DFT results

MoTe₂ monolayer–a-Al₀.₅Zr₀.₅O₁.₂₇N₀.₃₂ interface
functional: dielectric-dependent PBE0
remark: a learned potential made the glass; this method failed its lab check
theoretical dielectric film band gap (Eg): 4.921 eV

tetragonal MgGeAs₂(001)/tetragonal CuAlTe₂(001) interface, lattice match 2
functional: r2SCAN+rVV10 with dielectric-dependent hybrid r2SCAN band edges
remark: not checked against measurements
VBO (MgGeAs₂ relative to CuAlTe₂): -0.51 eV
CBO (MgGeAs₂ relative to CuAlTe₂): -1.06 eV

amorphous Al2Si2O7 on GaAs
functional: r2SCAN with hybrid band edges, after melting in r2SCAN
remark: this method failed its lab check
CBO (Al₂Si₂O₇ relative to GaAs): 3.251 eV
VBO (hole barrier): 4.072 eV

orthorhombic PtGeSe(010)/tetragonal BaZrN₂(001)
functional: r2SCAN+rVV10
interfacial work of separation: 0.67 J/m²
shortest nearest-neighbor distance across the interface: 3.37 angstrom
interface dipole Δ: 2.64 eV